First-principles data

hcp Ru asymmetric 22° GB (10 -9 -1 7)/(5 -11 6 7) with interstitial C, site ranked 85 of 101 from the most stable by a learned potential, 0.84 solute atoms per nm² by DFT-r2SCAN => closest C-Ru approach 1.95 Å, carbon solute charge by Bader partitioning -0.89 e, volume of the C solute's Voronoi cell 8.1 Å3
interstitially C-doped Σ5 (210)[001] symmetric tilt GB in CsCl-type RuAl, 0.84 solute atoms per nm² by DFT-r2SCAN => closest C-Ru approach 1.90 Å, closest C-Al approach 2.30 Å, segregation-induced normal expansion of the grain boundary, relative to the undecorated boundary 0.05 Å